CH₃C(C)C(CC)CHCHCC* dissociation into CCCHCHCCC* and CH₃CC* on Ru(0001) was studied in optB88-vdW//rev-vdW-DF2 (remark: the same calculation in rev-vdW-DF2 missed its lab check), where its intrinsic activation energy of the surface step, from the adsorbed reactant equals 0.99 eV.